DFT results

Q: What does PBEsol on r2SCAN+rVV10 geometries give for a freestanding (111) film of cubic-phase CeO2 (fluorite, space group Fm-3m) with a thickness of 5 cation layers (surface loading of 1 H2O for every 51 Å² of each face) (remark: not checked against measurements)?
A: The energy relative to the bulk cubic (fluorite, Fm-3m) phase and free H2O at 0 K is 201.8 meV per cation.

Task: estimate the LAK on r2SCAN geometries result for an H atom (neighbours Ga at 1.60 Å (which has 3 O), Zn at 2.03 Å (4 O); nearest O at 2.49 and 2.70 Å) at an O vacancy holding one H (charge +1; as H on metal; the missing O was bonded to 2 In, 1 Ga and 1 Zn; nearest metals Zn at 2.1 Å, Ga at 2.2 Å, In at 2.6 Å, In at 2.7 Å and Ga at 3.3 Å) in a-InGaZnO4 at a low density of 4.75 g/cm³ (remark: such values missed their lab check, which had only other elements; a learned potential made the glass).
Answer: quadrupole coupling C_Q of ²H 0.077 MHz and field-gradient asymmetry η 0.12

Task: estimate the r2SCAN with HSE06 band edges result for silicon in an interstitial position (Si_i) in sapphire (Al2O3) (remark: a lower state may be missing; a charge may not be stable).
Answer: lowest stable charge -4 e

Q: What does LAK on r2SCAN geometries give for an In atom (neighbours O at 2.05, 2.07, 2.11 and 2.20 Å; H at 2.07 Å; nearest metal Zn at 3.05 Å; 2.07 Å from the defect) at interstitial H (charge 0; as H on metal; nearest metals Zn at 1.7 Å, In at 2.1 Å, In at 2.4 Å, In at 3.0 Å and In at 3.3 Å) in non-crystalline In-Zn oxide of metal composition In:Zn = 1:1 (remark: a learned potential made the glass; the structure isn't a minimum in HSE06; the isotropic part lacks core polarization; this form is never the stable one in HSE06)?
A: The isotropic ¹¹⁵In hyperfine coupling is -111 MHz, the principal ¹¹⁵In hyperfine value (smallest in size) is -93.0 MHz, the principal ¹¹⁵In hyperfine value (middle in size) is -119 MHz and the principal ¹¹⁵In hyperfine value (largest in size) is -122 MHz.

Task: estimate the r2SCAN+rVV10 on rev-vdW-DF2 geometries result for an ordered monolayer of the carboxylic acid C9H18O2 (R-COOH → RCOO* + ½ H2, R = octyl) on bare Ta(110) (3.72 molecules per nm², 2 per cell) (remark: not checked against measurements; a carboxylate has bent over, and binds through its carbon too).
Answer: reaction energy per molecule (from the uncoated surface and the gas, negative if favourable) -4.44 eV

Task: estimate the rev-vdW-DF2 result for adsorbed CH2CHCCH on the Si-terminated (011) facet of IrSi (axes chosen so that b < a < c).
Answer: zero-point energy change on adsorption 0.07 eV, net Bader charge on the adsorbate -1.45 e, work function change on adsorption (one adsorbate per 1.57 nm²) -0.33 eV and highest harmonic wavenumber of the adsorbate 3017 cm-1

Q: What does r2SCAN-D4//PBE0-D3(BJ) give for the gas-phase reaction ReCp(CO)3 → ReCp(CO)2 + CO (remark: not checked against measurements)?
A: The bond dissociation enthalpy at 298 K is 311.3 kJ/mol.

Q: What does r2SCAN+rVV10 give for the reaction PC4H11O3* → PC4H10O2* + HO* at a full inhibitor layer of butylphosphonic acid (bound by BuPO3H2 → PC4H10O3* + ½ H2; 5.4 per nm²) on clean W(110) (surface cell area 1.48 nm²) (remark: an unconfirmed saddle; other bonds change too)?
A: The Bader charge of the reacting W atom at the transition state is 0.34 e, the Bader charge of the reacting P atom at the transition state is 2.27 e and the Bader charge of the reacting O atom at the transition state is -1.19 e.

Q: What does r2SCAN+rVV10//rev-vdW-DF2 give for tetragonal Si3Ta5?
A: The energy of formation is -0.7 eV per atom.
When it is measured, the formation enthalpy is -335 kJ/mol (298 K).

Q: What does ωB97M-V//ωB97X-D3(BJ) give for the gas-phase dissociation Nb(vinyl)Cl4⁺ (rearranged) → Nb(vinyl)Cl3⁺ (rearranged) + Cl (remark: not checked against measurements)?
A: The dissociation energy at 0 K is 2.01 eV.

Task: estimate the ωB97M-V//ωB97X-D3(BJ) result for gaseous CCl3O (name: trichloromethoxy radical).
Answer: adiabatic electron affinity 4.77 eV

Q: What does rev-vdW-DF2 give for the surface reaction CH3CH_ads → CH3_ads + CH_ads over Mo(321) (remark: not checked against measurements)?
A: The reaction energy (each species adsorbed separately) is -0.85 eV.

Task: estimate the r2SCAN result for an O atom (bonded to 4 In; 2.75 Å from the defect) at an O vacancy holding one H (charge +1; as H on metal; the missing O was bonded to 3 In and 1 Ga; nearest metals In at 2.0 Å, Ga at 2.0 Å, In at 2.7 Å, In at 3.3 Å and Ga at 3.6 Å) in a-InGaZnO (In:Ga:Zn = 2:1:1) (remark: such values missed their lab check; a learned potential made the glass; the sign means little, as η is near 1).
Answer: quadrupole coupling C_Q of ¹⁷O 1.76 MHz and field-gradient asymmetry η 0.97

Q: What does HSE06 on r2SCAN+rVV10 geometries give for La–Ge co-doped polar o-phase ZrO2 (Pca2_1) with La on 6.25% and Ge on 3.12% of cation sites, compensated by vacancies on 1.56% of O sites (all stresses relaxed to zero, one SQS model Zr29La2GeO63, homogeneous (not domain-wall) switching with polar and spacer layers swapped) (remark: includes an atom's hop to another site)?
A: The calculated band gap (at the transition state) is 5.5 eV.

Q: What does scalar-relativistic Hartree-Fock give for an isolated system of one neutral potassium atom and one neutral zinc atom (lowest-energy state found, with respect to the isolated atoms) (remark: not checked against measurements)?
A: The interaction energy (1.1 Å apart) is 60.62 eV, the interaction energy (1.2 Å apart) is 41.93 eV, the interaction energy (1.3 Å apart) is 29.42 eV, the interaction energy (1.4 Å apart) is 21.05 eV, the interaction energy (1.5 Å apart) is 15.42 eV and the interaction energy (1.6 Å apart) is 11.57 eV.

Q: What does ωB97X-D3(BJ) give for the protolytic elimination of CH4 from AlH(CH3)2 + HI to form AlH(CH3)I in the gas phase?
A: The Al-I distance (new bond in the first product) is 2.46 Å, the Al-I Mayer bond order (new bond in the first product) is 1.16, the Hirshfeld charge on the Al in the first product is 0.49 e, the H-C distance (new bond in the second product) is 1.10 Å and the H-C Mayer bond order (new bond in the second product) is 1.00.